## ScPtSb(100) (F-43m) covered by ThRh3(100) (Pm-3m)
r²SCAN+rVV10 results
remark: this method failed a lab check: work of separation
work of separation per unit area: 3.38 J/m2

## boron arsenide (110) (F-43m) covered by potassium tetrachloropalladate(II) (001) (P4/mmm)
r²SCAN+rVV10 results
work of separation per unit area: 0.18 J/m2
shortest nearest-neighbour distance across the interface: 3.19 Å
interfacial dipole energy: -0.83 eV

## Pm-3m PdCu3(111) on I-42m Cu2HgSiTe4(001)
r²SCAN+rVV10 results
remark: this method failed a lab check: work of separation
work of separation per unit area: 1.24 J/m2

## BaSiN2(010) (Cmce) covered by tantalum nitride (10-11) (P-62m)
r²SCAN+rVV10 results
remark: this method failed a lab check: work of separation
work of separation per unit area: 0.66 J/m2